| compound | space group | case | theory | remark | result | experiment |
|---|---|---|---|---|---|---|
| Cd3AsI3 | Pm | Ge substituting for As, 1 in 4 | DFT-PBEsol | doubtful | total magnetic moment per cell 0.331 μB; largest local magnetic moment (spin contribution) 0.063 μB | - |
| Pt<sub>5</sub>Se<sub>8</sub>Te<sub>2</sub> | P-3m1 | neutral interstitial platinum, 45-atom cell | TM | - | average DOS within approximately ±0.4 eV of the Fermi level 0.321 states/eV per atom | - |
| (010) La<sub>2</sub>Mo<sub>2</sub>C<sub>3</sub> surface | C2/m | 8.6 Å film | DFT-PBEsol | - | average DOS within approximately ±0.2 eV of the Fermi level 0.521 states/eV per atom | - |
| (11-20) PbRu<sub>2</sub>O<sub>6</sub> surface | P-31m | 10.5 Å film | DFT-PBEsol | - | work function φ 5.44 eV | - |
| Mg<sub>3</sub>TiNi<sub>4</sub> | P4/mmm | - | hybrid DFT (HSE06) | - | average DOS within approximately ±0.2 eV of the Fermi level 0.373 states/eV per atom | - |
| AuCu3-type Pu<sub>3</sub>Ga | - | - | EV93 | not the ground state | magnetic moment 4.25 μB/atom | - |
| (010) Ag<sub>3</sub>GaAl<sub>2</sub> surface | Pmmn | 8.7 Å film | DFT (r2SCAN) | - | surface energy σ 0.96 J m-2 | - |
| Nb | Cccm | (001) surface, 7.2 Å film | HSE12s+SOC | - | work function φ 4.80 eV | Nb (bcc, Im-3m): work function 4.02 eV (single crystal, (001) face) |
| Sc<sub>3</sub>SeS<sub>2</sub> | Immm | neutral missing scandium atom (site 2 of 2), 30-atom cell | hybrid DFT (HSE06) | - | average DOS within approximately ±0.4 eV of the Fermi level 0.362 states/eV per atom | - |
| Sn<sub>8</sub>TeS<sub>7</sub> | Cm | - | hybrid DFT (HSE06) | - | theoretical energy gap 0.95 eV | - |
| Ni<sub>3</sub>In<sub>4</sub> | C2/m | - | DFT-PBEsol | - | average DOS within approximately ±0.2 eV of the Fermi level 0.549 states/eV per atom; Voigt–Reuss–Hill shear modulus 35.03 GPa; modulus of elasticity (Hill average) 93.49 GPa; Poisson's ratio ν<sub>H</sub> in the Hill approximation 0.334; longitudinal wave speed c<sub>L</sub> in a polycrystal 4.049 km s⁻¹; polycrystalline shear wave velocity 2.019 km s⁻¹ | - |
| Fr<sub>2</sub>SiCl<sub>6</sub> | Fm-3m | neutral missing francium atom, 36-atom cell | SCAN+rVV10 | - | total magnetic moment per cell 0.997 μB; largest local magnetic moment (spin contribution) 0.040 μB | - |
| (100) Cu<sub>2</sub>In<sub>2</sub>Sb surface | C2/m | 12.9 Å film | DFT (r2SCAN) | - | theoretical energy gap 0.00 eV | - |
| YSc<sub>2</sub>InN<sub>4</sub> | Cmmm | neutral indium-on-scandium antisite, 32-atom cell, from the pure elements | hybrid DFT (HSE06) | doubtful: it includes the strain energy of another functional's geometry | ΔE<sub>f</sub> 4.50 eV | - |
| δ-Al<sub>3</sub>Ni<sub>2</sub> | - | platinum substitutional on nickel, 1 in 12 | OFR2 | - | average DOS within approximately ±0.4 eV of the Fermi level 0.281 states/eV per atom | - |
| In2BiTe | Cmcm | (001) surface, 15.3 Å film | DFT (r2SCAN) | - | surface energy σ 0.23 J m-2 | - |
| (11-20) MgCrF<sub>6</sub> surface | P312 | 9.6 Å film | hybrid DFT (HSE06) | - | largest local magnetic moment (spin contribution) 1.798 μB | - |
| (11-20) Ba<sub>2</sub>PtCu surface | R3m | 8.9 Å film | PET-MAD-S 1.6 (machine-learned potential) | - | surface energy σ 0.59 J m-2 | - |
| Ag<sub>2</sub>HgSiSe<sub>2</sub>Te<sub>2</sub> | Aem2 | - | MACE-MPA-0+D3(BJ) (machine-learned potential) | - | heat of formation -0.13 eV/atom | - |
| YGe2TaO8 | I-4m2 | - | DFT-PBEsol | - | Voigt–Reuss–Hill shear modulus 84.40 GPa; modulus of elasticity (Hill average) 221.9 GPa; stiffness matrix element C11 356.5 GPa; stiffness matrix element C12 68.82 GPa | - |
| TiPd<sub>8</sub> | I4/mmm | - | MEAM (force field) | - | volume 14.8 Å³ per atom | - |
| (100) Co<sub>3</sub>Ga surface | I4/mmm | 5.4 Å film | DFT (r2SCAN) | - | magnetic moment 1.32 μB/atom | - |
| Hf4BN3 | Pm-3m | - | r2SCAN+SOC | - | average DOS within approximately ±0.4 eV of the Fermi level 0.260 states/eV per atom | - |
| (100) TaRh<sub>2</sub>Zn surface | I4/mmm | 4.1 Å film | hybrid DFT (HSE06) | - | average DOS within approximately ±0.2 eV of the Fermi level 0.613 states/eV per atom | - |
| (100) SrLa<sub>7</sub> surface | Immm | 5.5 Å film | DFT-PBEsol | doubtful | average DOS within approximately ±0.2 eV of the Fermi level 1.663 states/eV per atom | - |
| famatinite-type Cu<sub>3</sub>SbSe<sub>4</sub> | - | rhenium substitutional on copper (site 2 of 2), 1 in 12 | DFT-PBEsol | - | average DOS within approximately ±0.4 eV of the Fermi level 0.416 states/eV per atom | - |
| Zr10Ti2PdIn3 | P4mm | middle pair | r2SCAN+SOC | doubtful: it includes the strain energy of another functional's geometry | pair interaction energy (negative = attractive) -0.254 eV | - |
| CuGaSn<sub>3</sub>O<sub>8</sub> | Cm | neutral copper-on-tin antisite (site 1 of 2), 26-atom cell | hybrid DFT (HSE06) | doubtful: the run may have ended in a false, metastable or unconverged electronic or spin state | average DOS within approximately ±0.4 eV of the Fermi level 0.198 states/eV per atom | - |
| YRuIn<sub>3</sub> | Pm-3m | - | DFT (LDA) | - | average DOS within approximately ±0.4 eV of the Fermi level 0.461 states/eV per atom | - |
| (110) Sc<sub>2</sub>ZrZn surface | P4/mmm | 6.8 Å film | DFT (r2SCAN) | - | average DOS within approximately ±0.2 eV of the Fermi level 1.495 states/eV per atom | - |
| Ag3Au5Sn | Imm2 | - | DFT (r2SCAN) | doubtful: the k-mesh, or the interpolation on it, may be too coarse | cell parameter a 4.018 Å; b lattice parameter 9.023 Å; length of lattice vector c 8.970 Å | - |
| Zr<sub>2</sub>InAl | I4/mmm | cadmium substitutional on aluminum, 1 in 8 | MS0 | doubtful: it includes the strain energy of another functional's geometry | substitution energy 0.45 eV | - |